| compound | symmetry | functional | remark | formation energy from the elements [eV atom⁻¹] | measured |
|---|---|---|---|---|---|
| orthorhombic DyFe4Zn8 | Fmmm | DFT-PBE | - | -0.05 | - |
| tetragonal CoNiRuSi6 | I4mm | DFT-PBEsol | - | -0.46 | - |
| hexagonal BN | - | DFT (LDA) | doubtful: it includes the strain energy of another functional's geometry | -1.54 | formation enthalpy = -254.4 kJ/mol (hexagonal, 298 K) |
| stishovite (SiO2) | P42/mnm | WC | - | -2.85 | formation enthalpy = -874.4 kJ/mol (stishovite, 298 K) |
| orthorhombic Ba2O6ScTa | Amm2 | DFT (r2SCAN) | - | -3.48 | - |
| HfSiC2 | R3m | DFT-PBEsol | - | -0.03 | - |
| Ni3SnBi | P-6m2 | DFT (LDA) | - | 0.09 | - |
| trigonal CSi | P3m1 | PW91 | doubtful: it includes the strain energy of another functional's geometry | -0.29 | CSi (3C, F-43m): formation enthalpy = -62.7 kJ/mol, or -0.325 eV/atom (298 K) |
| monoclinic HfNbSi6Ta | P2 | PBE+rVV10L | doubtful: it includes the strain energy of another functional's geometry | -0.55 | - |
| monoclinic Mn4SmSn6 | C2 | DFT-PBE | - | -0.09 | - |
| orthorhombic ordered PbS0.25Se0.75 | Imma | SevenNet-l3i5 (machine-learned potential) | - | -0.56 | - |
| ZrTi5N6 | C2/m | DFT-PBE | - | -1.71 | - |